{"formula": "ZrIrCoAl", "sg": "F-43m, no. 216", "case": "-1.2% biaxial strain in the (001) plane", "xc": "r2SCAN meta-GGA", "magnetic moment [μB/atom]": 0.2}
{"formula": "Ti6AgGe", "sg": "P-6m2", "case": "on the lattice of Ti6AgSn", "xc": "DFT-LDA", "remark": "doubtful: the average over energy may be far from the value at the Fermi level itself, and can even change the other way", "density of states within about 0.2 eV of the Fermi level [states/eV per atom]": 1.260}
{"formula": "orthorhombic perovskite barium plumbate", "xc": "DFT-LDA", "formation energy [eV/atom]": -2.2}
{"formula": "ordered RbCl0.25Br0.75", "sg": "Pm-3m, no. 221", "case": "+2.4% uniaxial strain along [110]", "xc": "PBEsol+D3(BJ)", "energy relative to the unstrained cell [meV/atom]": 0.836, "uniaxial stress, positive in tension [GPa]": 0.305}
{"formula": "CsRbAl2S4", "sg": "C2, no. 5", "xc": "r2SCAN+D4", "mean electronic relative permittivity": 3.288, "long-wavelength refractive index (mean over directions)": 1.813}
{"formula": "Nb2TiMo", "sg": "Fm-3m, no. 225", "xc": "HSE06 hybrid DFT", "theoretical band gap [eV]": 0.0}
{"formula": "Cd3Ag3Al2", "sg": "P-62m, no. 189", "xc": "PET-OMAD-S (machine-learned potential)", "lowest optical phonon at the zone centre (negative if imaginary) [cm⁻¹]": -43.51}
{"formula": "HgSnSe", "sg": "Cmme, no. 67", "xc": "OFR2", "volume [Å³/atom]": 26}